[HSE06] HfSiO4 [I41/amd, no. 141], substitutional F on the O site next to Si on the Hf site (F_O–Si_Hf), charge 0, spin 1/2, about C1 symmetry, nucleus: O with 1 Si at 1.60 Å and 1 Hf at 2.15 Å, 2.45 Å from the atom with the most spin: principal ¹⁷O hyperfine value (smallest in size) = -79.9 MHz, principal ¹⁷O hyperfine value (middle in size) = -80.1 MHz, principal ¹⁷O hyperfine value (largest in size) = -104 MHz, core-polarization part of the isotropic ¹⁷O hyperfine coupling = 5.04 MHz
[HSE06] α-Al2O3 [R-3c, no. 167], substitutional vanadium on the Al site, charge +1, spin 1/2, about C1 symmetry, nucleus: O with 1 V at 1.80 Å and 3 Al at 1.91 to 2.07 Å, 1.8 Å from the atom with the most spin: principal ¹⁷O hyperfine value (smallest in size) = 4.02 MHz, principal ¹⁷O hyperfine value (middle in size) = 4.70 MHz, principal ¹⁷O hyperfine value (largest in size) = 7.44 MHz, core-polarization part of the isotropic ¹⁷O hyperfine coupling = -4.64 MHz